Calculated properties

BEEF-vdW run on Ti₃InN (Cmmm, #65), neutral Nᵢ center, 30-atom supercell finished: electronic density of states near the Fermi level (within about 0.4 eV) = 0.686 states/eV per atom
r²SCAN+D3(BJ)-ATM run on Ti₁₀PdSb₅ (C2, #5), neutral Pd_Ti center (6-fold site), 32-atom supercell finished: electronic density of states near the Fermi level (within about 0.4 eV) = 0.894 states/eV per atom
SOGGA run on IrSn₂ (Fm3̄m, #225), Zn_Sn center, 1 in every 16 substituted finished: electronic density of states near the Fermi level (within about 0.4 eV) = 0.469 states/eV per atom
r²SCAN+SOC run on La₂IrPt₃Ga₄ (C222, #21), In_Ga center (site 3 of 3), 1 in every 12 substituted finished: electronic density of states near the Fermi level (within about 0.4 eV) = 0.529 states/eV per atom
LDA run on Y₂Pt₃CuGe₄ (P4̄m2, #115), neutral V_Y center, 30-atom supercell finished: electronic density of states near the Fermi level (within about 0.4 eV) = 0.469 states/eV per atom
MS-PBEl run on Mg₂Ni₃B (R3̄m, #166), Al_Ni center, 1 in every 12 substituted finished: electronic density of states near the Fermi level (within about 0.4 eV) = 0.389 states/eV per atom
MS1 run on Nb2Zn3Ga (R-3m), Sc substituting for Nb, 1 in 8 finished: electronic density of states near the Fermi level (within about 0.4 eV) = 0.474 states/eV per atom
PBEsol run on MgLa2YCo (P4/mmm), neutral Y vacancy, 30-atom cell finished: electronic density of states near the Fermi level (within about 0.4 eV) = 1.130 states/eV per atom
HSE06 run on ordered Zr₀.₂₅Ti₀.₇₅Fe (P4/mmm, #123) (remark: doubtful) finished: electronic density of states near the Fermi level (within about 0.4 eV) = 0.159 states/eV per atom
GAM run on SrZn₃Ga (I4mm, #107), Ge_Ga center, 1 in every 5 substituted finished: electronic density of states near the Fermi level (within about 0.4 eV) = 0.459 states/eV per atom
PBEsol run on δ′-niobium nitride (P6₃/mmc, #194), As_Nb center, 1 in every 24 substituted finished: electronic density of states near the Fermi level (within about 0.4 eV) = 0.227 states/eV per atom
rVV10 run on CuSbSnS4 (Imma), Pb substituting for Sn, 1 in 4 finished: electronic density of states near the Fermi level (within about 0.4 eV) = 0.332 states/eV per atom